Calculations on Zn-doped wurtzite AlN with 18.8% cation substitution and compensating N vacancies on 6.25% of N sites (stress-free, one quasi-random Al39Zn9N45 cell, single domain) with PBEsol (remark: the same calculation in r2SCAN+rVV10 missed its lab check) yield a piezoelectric coefficient d33 of 7.1 pm/V, a piezoelectric coefficient d31 of -2.9 pm/V, a piezoelectric coefficient d15 of -3.7 pm/V and a d33,f (clamped film, along c) of 5.09 pm/V.
Calculations on polar Pca2₁ HfO2 containing Ca on 9.38% of cation sites together with compensating O-site vacancies on 4.69% of O sites (stress-free, one quasi-random Hf29Ca3O61 cell, single domain, axis 1 the long one and 3 along the polarization as counted from fluorite) with HSE06 (remark: not checked against measurements; the polar phase is strongly distorted; a more distorted form of the stress-free polar phase is lower) yield a piezoelectric coefficient d33 of 0.9 pm/V, a piezoelectric coefficient d31 of 5.6 pm/V, a piezoelectric coefficient d32 of -6.2 pm/V, a piezoelectric coefficient d15 of 6.1 pm/V, a piezoelectric coefficient d24 of 8.4 pm/V and a d33,f (clamped film, along c) of 0.10 pm/V.
With PBEsol, we obtain for wurtzite AlN co-doped with Li (8.33% of cation sites) and Hf (16.7% of cation sites) (stress-free, one quasi-random Al36Hf8Li4N48 cell, single domain) (remark: the same calculation in r2SCAN+rVV10 missed its lab check) a piezoelectric coefficient d33 of 20.0 pm/V, a piezoelectric coefficient d31 of -7.2 pm/V, a piezoelectric coefficient d15 of -4.5 pm/V and a d33,f (clamped film, along c) of 11.90 pm/V.
With PBEsol, we obtain for wurtzite AlN with Ga on 16.7% of the cation sites and Gd on 16.7% of the cation sites (stress-free, one quasi-random Al32Ga8Gd8N48 cell, single domain) (remark: the same calculation in r2SCAN+rVV10 missed its lab check) a piezoelectric coefficient d33 of 8.7 pm/V, a piezoelectric coefficient d31 of -3.8 pm/V, a piezoelectric coefficient d15 of -5.0 pm/V and a d33,f (clamped film, along c) of 5.66 pm/V.
Calculations on wz-AlN containing compensating V_cation (4.17% of cation sites) and V_N (4.17% of N sites) (stress-free, Al46N46 cell, single domain) with HSE06 yield a piezoelectric coefficient d33 of 6.5 pm/V, a piezoelectric coefficient d31 of -2.5 pm/V, a piezoelectric coefficient d15 of -2.4 pm/V and a d33,f (clamped film, along c) of 4.93 pm/V.
Calculations on polar Pca2₁ Hf0.5Zr0.5O2 containing Fe on 12.5% of cation sites together with compensating O-site vacancies on 3.12% of O sites (stress-free, one quasi-random Hf14Zr14Fe4O62 cell, single domain, axis 1 the long one and 3 along the polarization as counted from fluorite) with PBEsol (remark: not checked against measurements) yield a piezoelectric coefficient d33 of -1.9 pm/V, a piezoelectric coefficient d31 of -4.2 pm/V, a piezoelectric coefficient d32 of -3.2 pm/V, a piezoelectric coefficient d15 of -4.1 pm/V, a piezoelectric coefficient d24 of 6.5 pm/V and a d33,f (clamped film, along c) of -4.10 pm/V.
With LDA, we obtain for wurtzite GaN co-doped with Mg (33.3% of cation sites) and Ta (16.7% of cation sites) (stress-free, one quasi-random Ga24Mg16Ta8N48 cell, single domain) (remark: the same calculation in r2SCAN+rVV10 missed its lab check) a piezoelectric coefficient d33 of 16.7 pm/V, a piezoelectric coefficient d31 of -5.8 pm/V, a piezoelectric coefficient d15 of -3.3 pm/V and a d33,f (clamped film, along c) of 10.39 pm/V.
With PBEsol, we obtain for La,Nb-codoped polar orthorhombic HfO2 (Pca2₁) with 6.25% La and 6.25% Nb on the cation sites (stress-free, one quasi-random Hf28La2Nb2O64 cell, single domain, axis 1 the long one and 3 along the polarization as counted from fluorite) (remark: not checked against measurements) a piezoelectric coefficient d33 of -2.6 pm/V, a piezoelectric coefficient d31 of -3.8 pm/V, a piezoelectric coefficient d32 of -1.5 pm/V, a piezoelectric coefficient d15 of -3.1 pm/V, a piezoelectric coefficient d24 of 8.7 pm/V and a d33,f (clamped film, along c) of -4.27 pm/V.
With PBEsol, we obtain for HfO2:Zr in the polar orthorhombic phase at 75% cation substitution, the dopants filling adjacent (100) cation planes in turn (stress-free, Zr24Hf8O64 cell, single domain, axis 1 the long one and 3 along the polarization as counted from fluorite) (remark: not checked against measurements) a piezoelectric coefficient d33 of -2.4 pm/V, a piezoelectric coefficient d31 of -2.3 pm/V, a piezoelectric coefficient d32 of -2.7 pm/V, a piezoelectric coefficient d15 of -2.9 pm/V, a piezoelectric coefficient d24 of 8.9 pm/V and a d33,f (clamped film, along c) of -4.07 pm/V.
With LDA, we obtain for wurtzite GaN co-doped with Ca (16.7% of cation sites) and Sn (16.7% of cation sites) (stress-free, one quasi-random Ga32Ca8Sn8N48 cell, single domain) (remark: the same calculation in r2SCAN+rVV10 missed its lab check; the gap is narrow, which makes responses unsure) a piezoelectric coefficient d33 of 7.2 pm/V, a piezoelectric coefficient d31 of -3.4 pm/V, a piezoelectric coefficient d15 of -5.6 pm/V and a d33,f (clamped film, along c) of 4.53 pm/V.
With PBEsol, we obtain for Mg-doped wurtzite GaN with 18.8% cation substitution and compensating N vacancies on 6.25% of N sites (stress-free, one quasi-random Ga39Mg9N45 cell, single domain) (remark: the same calculation in r2SCAN+rVV10 missed its lab check) a piezoelectric coefficient d33 of 4.6 pm/V, a piezoelectric coefficient d31 of -2.2 pm/V, a piezoelectric coefficient d15 of -4.6 pm/V and a d33,f (clamped film, along c) of 3.29 pm/V.
Calculations on B-doped wurtzite AlN with B on 4.17% of cation sites (stress-free, one quasi-random Al46B2N48 cell, single domain) with HSE06 (remark: the same calculation in r2SCAN+rVV10 missed its lab check) yield a piezoelectric coefficient d33 of 5.0 pm/V, a piezoelectric coefficient d31 of -2.1 pm/V, a piezoelectric coefficient d15 of -2.3 pm/V and a d33,f (clamped film, along c) of 3.85 pm/V.
With LDA, we obtain for wurtzite AlN with Ca on 18.8% of the cation sites and compensating vacancies on 6.25% of the N sites (stress-free, one quasi-random Al39Ca9N45 cell, single domain) (remark: the same calculation in r2SCAN+rVV10 missed its lab check) a piezoelectric coefficient d33 of 9.6 pm/V, a piezoelectric coefficient d31 of -3.6 pm/V, a piezoelectric coefficient d15 of -3.7 pm/V and a d33,f (clamped film, along c) of 6.14 pm/V.
With r2SCAN, we obtain for Al–Si co-doped polar o-phase ZrO2 (Pca2_1) with Al on 6.25% and Si on 3.12% of cation sites, compensated by vacancies on 1.56% of O sites (stress-free, one quasi-random Zr29Al2SiO63 cell, single domain, axis 1 the long one and 3 along the polarization as counted from fluorite) (remark: not checked against measurements; the polar phase is strongly distorted) a piezoelectric coefficient d33 of -1.4 pm/V, a piezoelectric coefficient d31 of -1.1 pm/V, a piezoelectric coefficient d32 of -3.3 pm/V, a piezoelectric coefficient d15 of -6.4 pm/V, a piezoelectric coefficient d24 of 14.0 pm/V and a d33,f (clamped film, along c) of -2.96 pm/V.
With PBEsol, we obtain for polar Pca2₁ Hf0.5Zr0.5O2 containing Y on 6.25% of cation sites together with compensating O-site vacancies on 1.56% of O sites (stress-free, one quasi-random Hf15Zr15Y2O63 cell, single domain, axis 1 the long one and 3 along the polarization as counted from fluorite) (remark: not checked against measurements) a piezoelectric coefficient d33 of -2.2 pm/V, a piezoelectric coefficient d31 of -1.6 pm/V, a piezoelectric coefficient d32 of -2.6 pm/V, a piezoelectric coefficient d15 of -2.4 pm/V, a piezoelectric coefficient d24 of 8.6 pm/V and a d33,f (clamped film, along c) of -3.64 pm/V.
Calculations on wurtzite Al0.75Sc0.25N with Si on 4.17% of the cation sites and C on 4.17% of the anion sites (stress-free, one quasi-random Al34Sc12Si2C2N46 cell, single domain) with r2SCAN (remark: the same calculation in r2SCAN+rVV10 missed its lab check) yield a piezoelectric coefficient d33 of 15.2 pm/V, a piezoelectric coefficient d31 of -5.5 pm/V, a piezoelectric coefficient d15 of -2.2 pm/V and a d33,f (clamped film, along c) of 9.52 pm/V.
Calculations on In-doped wurtzite GaN with In on 16.7% of cation sites (stress-free, one quasi-random Ga40In8N48 cell, single domain) with r²SCAN+rVV10 (remark: this method missed its lab check) yield a piezoelectric coefficient d33 of 3.5 pm/V, a piezoelectric coefficient d31 of -1.8 pm/V, a piezoelectric coefficient d15 of -3.9 pm/V and a d33,f (clamped film, along c) of 2.47 pm/V.
Calculations on Lu-doped wurtzite Al0.67Sc0.33N with Lu on 2.08% of cation sites (stress-free, one quasi-random Al31Sc16LuN48 cell, single domain) with LDA (remark: the same calculation in r2SCAN+rVV10 missed its lab check) yield a piezoelectric coefficient d33 of 36.2 pm/V, a piezoelectric coefficient d31 of -12.8 pm/V, a piezoelectric coefficient d15 of -2.5 pm/V and a d33,f (clamped film, along c) of 16.05 pm/V.
Calculations on Ge-doped polar orthorhombic (Pca2_1) ZrO2 with Ge on 6.25% of cation sites, the dopants filling adjacent cation planes normal to the polar phase's c axis in turn (stress-free, Zr30Ge2O64 cell, single domain, axis 1 the long one and 3 along the polarization as counted from fluorite) with r2SCAN (remark: not checked against measurements; uncertain, as one strain is very soft) yield a piezoelectric coefficient d33 of -1.0 pm/V, a piezoelectric coefficient d31 of -3.9 pm/V, a piezoelectric coefficient d32 of -7.5 pm/V, a piezoelectric coefficient d15 of -19.5 pm/V and a piezoelectric coefficient d24 of 11.5 pm/V.
Calculations on polar orthorhombic (Pca21) HfO2 with Y on 6.25% of the cation sites and F on 3.12% of the anion sites (stress-free, one quasi-random Hf30Y2O62F2 cell, single domain, axis 1 the long one and 3 along the polarization as counted from fluorite) with r²SCAN+rVV10 (remark: not checked against measurements) yield a piezoelectric coefficient d33 of -2.1 pm/V, a piezoelectric coefficient d31 of -2.5 pm/V, a piezoelectric coefficient d32 of -1.9 pm/V, a piezoelectric coefficient d15 of -2.5 pm/V, a piezoelectric coefficient d24 of 6.5 pm/V and a d33,f (clamped film, along c) of -3.48 pm/V.
With r²SCAN+rVV10, we obtain for polar orthorhombic (Pca21) ZrO2 with Al on 3.12% of the cation sites, Y on 3.12% of the cation sites and compensating vacancies on 1.56% of the O sites (stress-free, one quasi-random Zr30AlYO63 cell, single domain, axis 1 the long one and 3 along the polarization as counted from fluorite) (remark: not checked against measurements) a piezoelectric coefficient d33 of -2.6 pm/V, a piezoelectric coefficient d31 of -3.1 pm/V, a piezoelectric coefficient d32 of -2.8 pm/V, a piezoelectric coefficient d15 of -2.7 pm/V, a piezoelectric coefficient d24 of 10.3 pm/V and a d33,f (clamped film, along c) of -4.40 pm/V.
Calculations on wurtzite AlN co-doped with Sr (25% of cation sites) and Zr (25% of cation sites) (stress-free, one quasi-random Al24Sr12Zr12N48 cell, single domain) with r²SCAN+rVV10 (remark: this method missed its lab check) yield a piezoelectric coefficient d33 of 27.4 pm/V, a piezoelectric coefficient d31 of -9.6 pm/V, a piezoelectric coefficient d15 of -5.5 pm/V and a d33,f (clamped film, along c) of 14.23 pm/V.
With PBEsol, we obtain for polar Pca2₁ ZrO2 containing Lu on 18.8% of cation sites together with compensating O-site vacancies on 4.69% of O sites (stress-free, one quasi-random Zr26Lu6O61 cell, single domain, axis 1 the long one and 3 along the polarization as counted from fluorite) (remark: not checked against measurements; the polar phase is strongly distorted; functionals disagree widely) a piezoelectric coefficient d33 of 1.3 pm/V and a d33,f (clamped film, along c) of 0.90 pm/V.
Calculations on polar Pca2₁ HfO2 containing Tb on 12.5% of cation sites together with compensating O-site vacancies on 3.12% of O sites (stress-free, one quasi-random Hf28Tb4O62 cell, single domain, axis 1 the long one and 3 along the polarization as counted from fluorite) with r²SCAN+rVV10 (remark: not checked against measurements) yield a piezoelectric coefficient d33 of -1.3 pm/V, a piezoelectric coefficient d31 of 2.3 pm/V, a piezoelectric coefficient d32 of -3.3 pm/V, a piezoelectric coefficient d15 of 4.7 pm/V, a piezoelectric coefficient d24 of 8.3 pm/V and a d33,f (clamped film, along c) of -1.77 pm/V.